Calculations on CH2C(CH2)O/Pt(111) with rev-vdW-DF2 yield a d(C_ads–Pt_surf), shortest of 2.11 angstrom, a d(O_ads–Pt_surf), shortest of 2.12 angstrom, a longest C-H bond length in the adsorbate of 1.10 angstrom, a longest C–C bond in the adsorbed species of 1.47 angstrom and an intra-adsorbate C–O bond length of 1.30 angstrom.
With ωB97M-V//ωB97X-D3(BJ), we obtain for gaseous Mo(CO)5(PMe3) (name: pentacarbonyl(trimethylphosphine)molybdenum) a weight of Mo-centered 4d orbitals in the vertical-ionization hole orbital of 67 %, a weight of O-centered 2p orbitals in the vertical-ionization hole orbital of 17 %, a weight of C-centered 2p orbitals in the vertical-ionization hole orbital of 14 % and a root-mean-square (RMS) radius of the orbital from which the electron is removed in vertical ionization of 1.9 angstrom.
Calculations on the reaction MoOCl4 → MoOCl3* + Cl* at a full inhibitor layer of 3-hexyne (bound by hexyne → C6H9* + ½ H2; 3.4 per nm²) on clean (110) surface of tungsten (1.48 nm² surface unit cell, gas-phase pressure of 10 Pa) with transition-state theory on optB88-vdW//r2SCAN+rVV10 (remark: not checked against measurements; a product has no bond to the surface, and might desorb; each molecule is taken to wait as the bound ion; its electronic state is in doubt; the adsorbed precursor is ionized, so this holds only at about one per cell; the product can fall back, so it assumes a further step that takes 1 s; with estimated vibrations) yield a base-10 logarithm of the per-site net rate in s⁻¹ at 250 °C, assuming no competing reactions of -3.7, a base-10 logarithm of the per-site net rate in s⁻¹ at 400 °C, assuming no competing reactions of -4.4 and a base-10 logarithm of the per-site net rate in s⁻¹ at 550 °C, assuming no competing reactions of -6.1.
Calculations on a substitutional Be impurity at the C site (Be(C)) in 4H-silicon carbide [P63mc, no. 186] (4H, [Be_C(k)] = 1×10²⁰ cm⁻³, q = +4, Be atom relaxed off-site, akin to an interstitial–vacancy complex, electron–phonon scattering not included, T = 300 K, BTE-RTA) with PBEsol (partly with r2SCAN force constants) + T-matrix and Boltzmann transport (remark: the same calculation in r2SCAN missed its lab check on dopants that give free carriers; the defect's scattering is probably a little low; from a small supercell, whose images affect the defect strongly) yield a phonon frequency at 50% thermal conductivity accumulation of 2.6 THz and a phonon mean free path at 50% cumulative thermal conductivity of 1800 nm.
With a mean-field microkinetic model on r2SCAN+rVV10//rev-vdW-DF2 (worse than guessing on published processes), we obtain for the thermal ALD process for MoSi2 with Mo(CO)6 as the first precursor and SiH3N(CH3)2 as the second reactant on Si-terminated tetragonal MoSi2(112) (doses: 10 Pa for 2 s then 100 Pa for 10 s, with 5 s purges) (remark: this model missed its lab check; the model has no sink for the precursor's carbon, so any that stays limits growth; saturation is unsure, as dense layers rebuild the surface; no growth of MoSi2; that may be false, as this functional puts deposition too far uphill; not yet steady) a net growth per cycle (GPC) of Mo at 300 °C of 0.00 atoms/nm², a net growth per cycle (GPC) of Si at 300 °C of 0.0063 atoms/nm², a net growth per cycle (GPC) of Mo at 400 °C of 0.00 atoms/nm² and a net growth per cycle (GPC) of Si at 400 °C of 0.00 atoms/nm².
Calculations on the reaction cyclo[CH2CH2CH2CHCHCH]* → chd* + H* on Si-terminated Mo5Si3(110) (chd: 1,3-cyclohexadiene) with harmonic transition-state theory on r2SCAN+rVV10//rev-vdW-DF2 (remark: the same calculation in rev-vdW-DF2 missed its lab check on barriers) yield a log10(k1/s⁻¹), forward step, T = 200 °C of 7.9, a log10(k1/s⁻¹), forward step, T = 300 °C of 8.8, a log10(k1/s⁻¹), forward step, T = 400 °C of 9.4 and a log10 of the reverse rate coefficient in s⁻¹ per surface site at 300 °C, for unit coverages of the reacting species of 4.2.
Calculations on single Na atom on Se-deficient freestanding monolayer InSe, one Se atom removed from the top surface with RPBE on r2SCAN+rVV10 geometries (remark: not checked against measurements) yield a through-layer migration barrier for an atom landing on the upper face, relative to its landing site of 2.08 eV and an energy barrier for penetration through the sheet from below, measured from the landing site of 2.35 eV.
With PBEsol, we obtain for a substitutional vanadium atom in diamond-cubic germanium (-1 charge state with 2 unpaired e⁻) (remark: from a small supercell, whose images affect the defect strongly; the host's gap nearly or wholly closes in this functional) an onsite force constant Φii of the vanadium atom along any direction of 11.6 eV/Å².